Compound	Functional	Remark	Electron barrier [eV]	Hole barrier [eV]
Ni2Ge on β-Ga2O3(001)	r²SCAN with HSE06 band edges	this method failed its lab check	1.02	3.16
monoclinic TiS₃(001) with a γ′-Cu₃Al(100) overlayer	r²SCAN+rVV10 with HSE06 band edges	this method failed a lab check: a barrier's change between two metals on one substrate	0.21	0.88